crystal & space group & theory & energy to lift an f electron into the empty bands, in the Hubbard-I limit [eV] \\
\hline
Yb$_{3}$O$_{4}$Br & No. 63 & DFT-PBEsol & 7.5 \\
NaEuO(SO$_{4}$) & No. 67 & DFT-PBEsol & 8.5 \\
M'-type europium orthotantalate & - & DFT-PBEsol & 8.4 \\
UBC & No. 63 & DFT-PBEsol & 2.6 \\
RbEuV$_{2}$O$_{7}$ & No. 146 & DFT-PBEsol & 7.5 \\
YbNi2Sn & Fm-3m & DFT-PBEsol & 5.2 \\
YbAl2O4Cl & P4/mmm & DFT-PBEsol & 6.1 \\
Eu$_{2}$O$_{3}$ & No. 167 & DFT-PBEsol & 7.5 \\
YbOI & No. 129 & DFT-PBEsol & 7.8 \\
TmPt4Hg & F-43m & DFT-PBEsol & 5.2 \\
hexagonal Pr$_{2}$O$_{3}$ & - & DFT-PBEsol & 4.7 \\
YbOCl & No. 129 & DFT-PBEsol & 8.1 \\
Eu2HfO4Cl2 & I4/mmm & DFT-PBEsol & 8.3 \\
Sm$_{2}$MgCu$_{2}$ & No. 127 & DFT-PBEsol & 5.2 \\
LiEuO2 & Pnma & DFT-PBEsol & 7.6 \\
cubic Laves phase YbNi$_{2}$ & - & DFT-PBEsol & 5.3 \\